Simulation summary

- ScTaBi (I4/mmm): DFT-LDA density of states within about 0.2 eV of the Fermi energy 0.693 states/eV per atom
- PtPd6Ag (P4/mmm): OFR2 density of states within about 0.2 eV of the Fermi energy 1.773 states/eV per atom